compound	space group	case	functional	remark	result	experimental value
ZrO2	Pca21	-	DFT (PBE)	-	ΔE_f -3.42 eV per atom	ZrO2 (monoclinic, P21/c): formation enthalpy = -3.73 eV/atom (298 K)
Y4Sc3InN8	P2/m	-	PET-MAD-S 1.6 (machine-learned potential)	without LO-TO splitting	maximum zone-center phonon frequency (no LO-TO splitting) 604 cm-1	-
Sc2Co3Ga10	#127	-	DFT (PBE)	-	lattice parameter a 8.627 Å; cell length c 6.212 Å	-
TaNbN	#129	uniaxial [110] strain of -1.6%	DFT (PBEsol)	-	density of states within about 0.2 eV of the Fermi energy 0.573 states/eV per atom; strain energy E_s 4.256 meV atom⁻¹; applied uniaxial stress (σ > 0 for tension) -6.421 GPa	-